Calculated properties

Compound	System	Theory	Remark	Result
H/Ru(0001) (1 ML, fcc hollow)	C atom (bonded to 2 H, N and C) of intact adsorbed (3-aminopropyl)triethoxysilane, adsorbate coverage of 0.63 per nm²	PBEsol ΔSCF on r2SCAN+rVV10 geometries	not checked against measurements; at best metastable, as a reacted form is lower	core-level C 1s binding-energy shift (relative to C bonded to 2 H, N and C in gaseous APTES, after adding the adsorbate-free surface's work function) -0.40 eV
N2H4* → NH2NH* + H* on Ir(211) precovered with 12.8 F/nm²	supercell area of 1.09 nm²	RPBE//rev-vdW-DF2	any barrier to entering the layer is left out	energy of the activated complex relative to the reactant in the gas phase -0.67 eV
H-containing amorphous SiBCN (8 at.% H, simulated as Si28B24N54C8H10)	one Xe atom	transition-state theory on rev-vdW-DF2 on r2SCAN+rVV10 geometries	not checked against measurements; the glass is a bond-switching model; uncertain by an order of magnitude or more; a real film may be far more permeable; in some cells what the saddle joins is unconfirmed, or a structure isn't fully relaxed, or the barrier is only a lower bound for its path, or one of the path's saddles is unconfirmed, so the barrier may be too low	log10 of the permeation coefficient in mol/(m·s·Pa) (low-pressure limit, 25 °C, median of 5 cells) -71.3; log10 of the permeation coefficient in mol/(m·s·Pa) (low-pressure limit, 200 °C, median of 5 cells) -50.3; log10 of the permeation coefficient in mol/(m·s·Pa) (low-pressure limit, 400 °C, median of 5 cells) -39.7
a-SiO2 with F (reconstructed)	one impact of a neutral 25 eV Ar atom, incident along the normal, aimed at a point 0.1 Å from the highest atom, which is F, on a line that passes 0.10 Å from F 0.8 Å above the top and 1.02 Å from Si 0.4 Å below the top, slab at 0 K, depths below the host's highest atom, negative above it	r2SCAN molecular dynamics	the total energy wasn't well conserved; one trajectory, not a mean; a learned potential made the glass	potential energy change at 1.2 fs 0.00 eV; potential energy change at 7.1 fs 0.15 eV; potential energy change at 13.1 fs 2.13 eV; potential energy change at 20 fs 10.17 eV; potential energy change at 41.5 fs 7.14 eV; potential energy change at 74.8 fs 10.25 eV